DFT results

TaW₂B₆ [No. 166] was studied in HISS, where its minimum optical phonon frequency ω_min at the Γ point (imaginary modes negative) equals 105.0 cm⁻¹.
RbLiSnCl₆ [No. 149] (at 2 GPa) was studied in PBEsol, where its minimum optical phonon frequency ω_min at the Γ point (imaginary modes negative) equals 39.66 cm⁻¹, its ⟨ε_∞⟩ equals 2.946, its n_avg (long-wavelength limit, mean over directions) equals 1.716 and its birefringence n_∥ − n_⊥ relative to the optic axis equals -0.082.
CdGa₂S₃Se [No. 1] was studied in HSE06, where its minimum optical phonon frequency ω_min at the Γ point (imaginary modes negative) equals 74.79 cm⁻¹.
beta-MoGe₂ (+4.5% shear strain between [001] and [100]) was studied in HSE12, where its minimum optical phonon frequency ω_min at the Γ point (imaginary modes negative) equals 177.0 cm⁻¹.
Within PET-OMAD-S (machine-learned potential), MgHgS2 [P3m1] is found to have a minimum optical phonon frequency ω_min at the Γ point (imaginary modes negative) of 20.57 cm⁻¹.
WMo₂ [No. 2] was studied in PBEsol, where its minimum optical phonon frequency ω_min at the Γ point (imaginary modes negative) equals 123.3 cm⁻¹.
Within PBEsol, WPdSi2 [P4/mmm] is found to have a minimum optical phonon frequency ω_min at the Γ point (imaginary modes negative) of 59.49 cm⁻¹.
MgScIrSi [No. 216] was studied in PBEsol, where its minimum optical phonon frequency ω_min at the Γ point (imaginary modes negative) equals 151.1 cm⁻¹, its directionally averaged lattice thermal conductivity κ_L at room temperature equals 3.783 W/mK and its κ_l,avg (300 K, no isotope scattering) equals 3.816 W/mK.
ordered In₀.₅Ga₀.₅As₀.₅P₀.₅ [No. 115] (-1.5% uniaxial strain along [001]) was studied in PBEsol, where its minimum optical phonon frequency ω_min at the Γ point (imaginary modes negative) equals 47.90 cm⁻¹.
hexagonal Mn₃Ge (-2.25% uniaxial strain along [0001], other dimensions held) was studied in MACE-MPA-0 (machine-learned potential), where its minimum optical phonon frequency ω_min at the Γ point (imaginary modes negative) equals 84.38 cm⁻¹.
BeHg₃S₂Se₂ [No. 42] (+2% biaxial strain in the (001) plane, other dimensions held) was studied in SevenNet-0+D3(BJ) (machine-learned potential), where its minimum optical phonon frequency ω_min at the Γ point (imaginary modes negative) equals 23.81 cm⁻¹.
Within HSE06, MgIn₃ [No. 139] is found to have a minimum optical phonon frequency ω_min at the Γ point (imaginary modes negative) of 67.91 cm⁻¹.
Within PBEsol, beta1-Cu3Al [Fm-3m] (+1.5% uniaxial strain along [111]) is found to have a minimum optical phonon frequency ω_min at the Γ point (imaginary modes negative) of 149.7 cm⁻¹.
SrS [No. 160] was studied in PBEsol, where its minimum optical phonon frequency ω_min at the Γ point (imaginary modes negative) equals 94.59 cm⁻¹, its directionally averaged lattice thermal conductivity κ_L at room temperature equals 5.650 W/mK, its κ_L perpendicular to c at room temperature equals 5.824 W/mK, its phonon thermal conductivity along the c-axis at room temperature equals 5.300 W/mK and its κ_l,avg (300 K, no isotope scattering) equals 5.681 W/mK.
Within PBEsol, BaPdAgGa [R3m] is found to have a minimum optical phonon frequency ω_min at the Γ point (imaginary modes negative) of 56.53 cm⁻¹.
Within SevenNet-l3i5 (machine-learned potential), V₂Co₃ [No. 139] is found to have a minimum optical phonon frequency ω_min at the Γ point (imaginary modes negative) of 107.1 cm⁻¹.
W₂P₃ [No. 194] was studied in r²SCAN+D3(BJ), where its minimum optical phonon frequency ω_min at the Γ point (imaginary modes negative) equals -28.96 cm⁻¹.
Within r²SCAN, Sb₃Al₂N₅ [No. 119] (on the lattice of In3Al2N5) is found to have a minimum optical phonon frequency ω_min at the Γ point (imaginary modes negative) of -247.6 cm⁻¹.
BeZnTe₂ [No. 156] was studied in PBEsol, where its minimum optical phonon frequency ω_min at the Γ point (imaginary modes negative) equals 50.80 cm⁻¹, its ⟨ε_∞⟩ equals 8.068, its directionally averaged lattice thermal conductivity κ_L at room temperature equals 20.98 W/mK, its κ_L perpendicular to c at room temperature equals 22.85 W/mK, its phonon thermal conductivity along the c-axis at room temperature equals 17.24 W/mK and its κ_l,avg (300 K, no isotope scattering) equals 22.97 W/mK.
Within r²SCAN, LaTi₂Ni [No. 123] (on the lattice of LaSc2Ni) is found to have a minimum optical phonon frequency ω_min at the Γ point (imaginary modes negative) of -55.87 cm⁻¹.
Within r²SCAN, ordered Ga₀.₅Al₀.₅As [No. 26] is found to have a minimum optical phonon frequency ω_min at the Γ point (imaginary modes negative) of 62.07 cm⁻¹, a directionally averaged lattice thermal conductivity κ_L at room temperature of 37.67 W/mK and a κ_l,avg (300 K, no isotope scattering) of 38.29 W/mK. Measurements on Ga0.5Al0.5As (alloy, F-43m) find a thermal conductivity of 11 W/(m K) (alloy).
Within PET-OMat-S (machine-learned potential), Ag₂CuAl₉ [No. 164] is found to have a minimum optical phonon frequency ω_min at the Γ point (imaginary modes negative) of 43.60 cm⁻¹.
Within r²SCAN, Cd2ZnO3 [Cc] is found to have a minimum optical phonon frequency ω_min at the Γ point (imaginary modes negative) of 50.85 cm⁻¹.
Mg2Cd3Se3Te2 [R3m] (-2.4% uniaxial strain along [0001]) was studied in HSE06, where its minimum optical phonon frequency ω_min at the Γ point (imaginary modes negative) equals 23.64 cm⁻¹.